SrMg₂Au in Cmcm, (130)-oriented surface by r2SCAN meta-GGA → work function 3.2 eV
cherepanovite (RhAs), (011)-oriented surface by r2SCAN meta-GGA → work function 4.9 eV
Cu₃In in P6₃/mmc, (112̄0)-oriented surface by r2SCAN meta-GGA → work function 4.3 eV
ZrGe₂ in Cmcm, (001)-oriented surface by r2SCAN meta-GGA → work function 4.2 eV
Mg3Au2Zn in P-3m1, (11-20) surface by r2SCAN meta-GGA → work function 4.0 eV
(NO2)PtF6 in Cmmm, (100) surface by r2SCAN+rVV10 → work function 8.1 eV
WGe₂ in I4/mmm, (103)-oriented surface by r2SCAN meta-GGA → work function 4.5 eV
CaTiAs₂ in R3̄m, (101̄4)-oriented surface by r2SCAN meta-GGA → work function 4.1 eV
NbCoAs in Pnma, (013)-oriented surface by r2SCAN meta-GGA → work function 4.1 eV
Pt8In2P in P4/mmm, (112) surface by r2SCAN meta-GGA → work function 5.0 eV
Fe₂C in Pnnm, (110)-oriented surface by r2SCAN meta-GGA → work function 4.2 eV
FeAu4 in I4/m, (110) surface by r2SCAN meta-GGA → work function 4.9 eV
Sr₅Hg₂ in C2/c, (100)-oriented surface by GGA-PBEsol → work function 2.5 eV
PrAl₂Si₂ in P3̄m1, (101̄2)-oriented surface by r2SCAN+rVV10 → work function 4.2 eV
ZrMo7 in P4/mmm, (312) surface by GGA-PBEsol → work function 4.0 eV
Fe₂Pt in I4/mmm, (103)-oriented surface by r2SCAN meta-GGA → work function 4.8 eV